First-principles data

Task: estimate the HSE06 hybrid DFT result for an undercoordinated In with one dangling bond, two bonds to P and one to O near the interface of Al$_2$O$_3$-capped, In-terminated InP(001) (0.3 Å into the InP from interface 2, the lower cation-terminated (001) face of InP against Al2O3, Fermi level at the VBM of InP, against H2 molecules) (remark: one site in one model; not checked against measurements).
Answer: formation energy starting from the H-saturated site, charge state q = 0 0.39 eV and formation energy starting from the H-saturated site, charge state q = -1 1.96 eV

Task: estimate the HISS result for a near-interface Si DB (back bonds to 2 Si + 1 Ge) in nitrided SiO$_2$/strained Si$_{0.75}$Ge$_{0.25}$(110) (lattice-matched to Si) (0.7 Å into the Si0.75Ge0.25 from interface 1, Fermi level at the VBM of Si0.75Ge0.25, against H2 molecules) (remark: one site in one model; not checked against measurements).
Answer: formation energy starting from the H-saturated site, charge state q = +1 1.28 eV, formation energy starting from the H-saturated site, charge state q = 0 1.23 eV and formation energy starting from the H-saturated site, charge state q = -1 2.24 eV

Q: What does r2SCAN meta-GGA give for an O dangling bond (backed by one Si) near the interface of SiO2 on the polar faces of 4H-SiC (3.3 Å into the amorphous SiO2 from interface 1, the Si face, (0001), of 4H-SiC against SiO2, Fermi level at the VBM of 4H-SiC, against H2 molecules) (remark: one site in one model; not checked against measurements)?
A: The formation energy starting from the H-saturated site, charge state q = 0 is 3.19 eV and the formation energy starting from the H-saturated site, charge state q = -1 is 3.78 eV.

Task: estimate the r2SCAN meta-GGA result for a Ge dangling bond (backed by three Ge) near the interface of Al2O3 on Ge(001) (0.3 Å into the Ge from interface 1, the upper (001) face of Ge against Al2O3, Fermi level at the VBM of Ge, against H2 molecules) (remark: one site in one model; not checked against measurements).
Answer: formation energy starting from the H-saturated site, charge state q = -1 0.50 eV